Computed values

formula	symmetry	functional	V/N [Å³ per atom]
hexagonal ScNb₂B₆	P6/mmm	DFT (r2SCAN)	9.4